Calculated properties

Li2ZnBr3Cl (Cm) by DD-r2SCANH+SOC => calculated band gap 6.76 eV
CdHg2Zn2Se5 (Imm2) by r²SCAN => formation energy -0.57 eV per atom
ZrTiPd (P4/nmm) by EAM (force field) (remark: doubtful: it relaxed to a cell whose proportions differ from the given one's by over 8%; without LO-TO splitting) => highest zone-center phonon frequency 237 cm⁻¹
Nb4ZnAlN2 (P-6m2) by PBEsol => resistivity at 300 K 40.1 μΩ cm
CdZn2S3 (Imm2) by HSE06 => calculated band gap 2.77 eV
YbWO4 (Cmmm) by PBEsol (remark: doubtful) => volume 12.7 Å³ per atom
HfNi5Al4 (P4/mmm) by r²SCAN => volume 12.5 Å³ per atom
K2BrClF2 (I4mm) by HSE06 => lattice constant a 3.841 Å, lattice constant c 19.50 Å, density 2.672 g/cm³, mean distance to the nearest neighbour 2.418 Å, mean distance from Br to its 2 nearest neighbours 2.263 Å